Compound, Symmetry, Functional, Remark, Formation energy [eV per atom]
O4ScTa, "P21, #4", MACE-MPA-0 (machine-learned potential), -, -3.32
PbSb2O6-type CaO6Sb2, -, DFT (PBEsol), -, -1.97
GeSi2Sn3, "Cm, #8", rMS-RPBEl, doubtful: it includes the strain energy of another functional's geometry, 0.14
full-Heusler HfNi2Sn, "Fm-3m, #225", SevenNet-0 (machine-learned potential), -, -0.48